Computed values

N(O) in MgO (charge +2, spin 1/2, about C2v symmetry, nucleus: Mg with 5 O at 2.01 to 2.11 Å and 1 N at 2.33 Å, 2.33 Å from the atom with the most spin, mean of 2 alike) was studied in HSE (remark: this charge is never the stable one; the isotropic part lacks core polarization), where its isotropic ²⁵Mg hyperfine coupling a equals -0.70 MHz and its axial ²⁵Mg hyperfine coupling b (A∥ = a + 2b) equals -1.00 MHz.